Computed values

According to r²SCAN+rVV10, NaKCsI3 (space group #11) has a nearest-neighbour Na–I distance of 3.05 Å, a nearest-neighbour K–I distance of 3.42 Å and a nearest-neighbour Cs–I distance of 3.83 Å.

According to r2SCAN, Ti4CuGa3 (space group P4/mmm) has a Ti 3d electron count per atom (filled states) of 3.0, a centroid of the occupied Ti 3d PDOS (EF = 0) of -1.58 eV, a Cu 3d electron count per atom (filled states) of 9.6, a centroid of the occupied Cu 3d PDOS (EF = 0) of -3.40 eV, a Ga 4s electron count per atom (filled states) of 1.1 and a centroid of the occupied Ga 4s PDOS (EF = 0) of -7.01 eV.

According to r2SCAN, Pt2FeGa (space group P4/mmm) has an EFG tensor eigenvalue Vzz for Fe of 7.95 ×10²¹ V/m², a Fe-site field-gradient asymmetry parameter of 0.00 and an EFG tensor eigenvalue Vzz for Ga of -0.01 ×10²¹ V/m².

According to r2SCAN, Fe2HfThH6 (space group #166) has an electron effective mass of 2.20 mₑ.

At the r2SCAN level, GaZr4PN2 (space group #187) shows a λ at the reflectance dip of 530 nm and a minimum reflectance of the dip of 52 %.

At the r2SCAN level, m-Ni4B3 shows a reflectivity (450 nm) of 49 %, a reflectivity (550 nm) of 53 %, a reflectivity (633 nm) of 55 % and a reflectivity (650 nm) of 55 %.

At the r2SCAN level, Al16Ni7Hf6 (space group #225) shows an electronic density of states N(EF) with SO coupling of 0.35 per eV per atom and a cohesive energy including spin-orbit coupling of 4.98 eV atom⁻¹.

At the r2SCAN level, TaZnGa (space group Amm2) shows a CIELAB lightness of 78, a color coordinate a* of -1, a CIELAB yellow-blue coordinate b* of 3 and a chroma (C*ab) of 3.

At the r2SCAN level, ZnTi4N2S (space group P-6m2) shows an EFG tensor eigenvalue Vzz for Zn of -9.60 ×10²¹ V/m², a Zn-site field-gradient asymmetry parameter of 0.00, a modulus of the zinc nuclear quadrupole coupling e²Qq/h of 28.3 MHz, a highest pure quadrupole resonance frequency of zinc of 8.50 MHz, an EFG tensor eigenvalue Vzz for N of 0.10 ×10²¹ V/m² and a N-site field-gradient asymmetry parameter of 0.00.

At the r²SCAN+U level, VNpPaO6 (space group #163) shows a fully spin-polarised energy range at the top of the valence band of 1.63 eV and a conduction band edge splitting ΔEc between spin channels of 0.92 eV.

At the r2SCAN level, the 193Ir Mössbauer spectrum of RbIrPbH6 (space group P3m1) shows an Ir IS vs. Ir metal of 0.48 mm/s.

At the r2SCAN level, the 99Ru Mössbauer spectrum of ScRuSb2 (space group P4/nmm) shows a Ru IS vs. Ru metal of -0.55 mm/s, an electric quadrupole interaction parameter eQV_zz for ruthenium of 0.02 mm/s, an EFG tensor eigenvalue Vzz for Ru of 0.26 ×10²¹ V/m² and a Ru-site field-gradient asymmetry parameter of 0.00.

At the r²SCAN+rVV10 shifted to the HSE06 gap level, C9H7I2Mo (space group P-1) shows a RI at 589 nm (vibration direction 35° from a) of 2.15, a n (λ = 589 nm, E at 47° to b) of 2.17 and a 589 nm refractive index for polarization 50° off the c-axis of 2.39.

At the r2SCAN level, Ga8Zn2Cu (space group #12) shows an absorption cross section per unit volume of a small sphere in water from 400 to 700 nm of 6.2 μm²/μm³ and an absorption cross section per unit volume of a small sphere in water from 700 to 1350 nm of 2.1 μm²/μm³.

At the r²SCAN+rVV10 level, Na2(NH3)3BC3N3 (space group Cmc21) shows a mean Bader atomic volume of sodium of 8.8 Å³, a mean Bader atomic volume of boron of 5.6 Å³, a mean Bader atomic volume of carbon of 13.2 Å³, a mean Bader atomic volume of nitrogen of 20.8 Å³ and a mean Bader atomic volume of hydrogen of 4.4 Å³.

According to r2SCAN, the Mössbauer signal from 119Sn nuclei in SnLa12Ge5 (space group #71) has a Sn Mössbauer shift δ (w.r.t. CaSnO3 or SnO2) of 1.80 mm/s, a Sn Mössbauer ΔEQ of -0.82 mm/s, an EFG tensor eigenvalue Vzz for Sn of 9.61 ×10²¹ V/m² and a Sn-site field-gradient asymmetry parameter of 0.38.